Within r²SCAN, an O atom (bonded to 2 In, 1 Ga and 1 Zn; 3.39 Å from the defect) at an O vacancy holding one H (charge +1; as H on metal; the missing O was bonded to 2 In and 1 Ga; nearest metals In at 2.0 Å, In at 2.2 Å, Ga at 2.9 Å, Ga at 3.1 Å and Zn at 3.2 Å) in InGaZnO4 in a low-density amorphous state at 5.53 g/cm³ (remark: not checked against measurements; a learned potential made the glass; without the cell's charged background, about 0.2 eV higher per unit of positive charge; with the core hole its sign may differ) is found to have an initial-state oxygen 1s core-electron binding energy minus its mean value in the film without defects of 0.53 eV and an initial-state ΔBE(O 1s) vs. the same atom without the defect of 0.02 eV.